Computed values

[HSE06 ΔSCF on r²SCAN+rVV10 geometries] α-cristobalite SiO2(101) surface with 4.9 single silanol groups per nm², C atom (in C6H15O6Si; bonded to H, 2 O and C) of the adsorbed product of the step O-Si(OEt)3* + O3 → O-Si(OEt)2(OCHMe-OOOH)* (earlier: Si(OEt)4 binds at O-H and loses OEt as EtOH), coverage 0.61 per nm² (remark: not checked against measurements; the product may have lower forms): ΔBE C 1s vs. C bonded to 2 H, O and C in Si(OEt)4(g) = 2.21 eV
[r²SCAN ΔSCF on r²SCAN+rVV10 geometries] hydroxyl-terminated α-Al2O3(0001) at a bridging OH coverage of 15.3 nm⁻², C atom (bonded to H and 3 C; one of 3 alike) of intact adsorbed Al(iBu)3, coverage 0.73 per nm² (remark: not checked against measurements): core-level C 1s binding-energy shift (relative to C bonded to H and 3 C in gaseous Al(iBu)3) = -1.67 eV, initial-state part of the C 1s shift (relative to C bonded to H and 3 C in gaseous Al(iBu)3) = -0.87 eV, final-state (screening) part of the C 1s shift (relative to C bonded to H and 3 C in gaseous Al(iBu)3) = -0.80 eV